| crystal | space group | theory | formation energy [eV atom⁻¹] |
|---|---|---|---|
| Fe2CoBeSi2 | I4/mmm | r2SCAN meta-GGA | -0.33 |